Calculated properties

formula, space group, case, method, remark, result
4H-SiC, "P63mc, hexagonal", "defect pair of carbon-site oxygen and silicon-site boron (OC–BSi), lowest-energy structure taken separately for each charge", HSE06, not checked against measurements, transition level above the valence band top at a hydrostatic volume change of -1.5% (+1/0) 2.794 eV; transition level above the valence band top at a hydrostatic volume change of +1.5% (+1/0) 2.756 eV; transition level above the valence band top at -2% biaxial strain in the (001) plane (+1/0) 2.737 eV; transition level above the valence band top at +2% biaxial strain in the (001) plane (+1/0) 2.616 eV; transition level above the valence band top at -1% strain under uniaxial stress along [100] in the most favourable orientation (+1/0) 2.710 eV; transition level above the valence band top at +1% strain under uniaxial stress along [100] in the most favourable orientation (+1/0) 2.721 eV
monoclinic HfO2, -, "defect pair of a hydrogen interstitial defect and oxygen-site nitrogen (H_i–N_O), lowest-energy structure taken separately for each charge", HSE06, not checked against measurements, transition level above the valence band top at a hydrostatic volume change of -1.5% (+2/0) 1.577 eV; transition level above the valence band top at a hydrostatic volume change of +1.5% (+2/0) 1.612 eV; transition level above the valence band top at -2% biaxial strain in the (001) plane (+2/0) 1.701 eV; transition level above the valence band top at +2% biaxial strain in the (001) plane (+2/0) 1.560 eV; transition level above the valence band top at -1% strain under uniaxial stress along [100] (+2/0) 1.610 eV; transition level above the valence band top at +1% strain under uniaxial stress along [100] (+2/0) 1.574 eV